Q: What does r2SCAN give for Cl at a vacancy trap on the Ru sublattice of RuO₂ [P4₂/mnm, #136] (Cl adjacent to 1 O) (remark: run without spin, though r2SCAN would give the crystal moments)?
A: The d_min(Cl-O) is 1.70 Å and the Cl offset from the closest perfect-lattice Ru position (a vacancy) is 0.27 Å.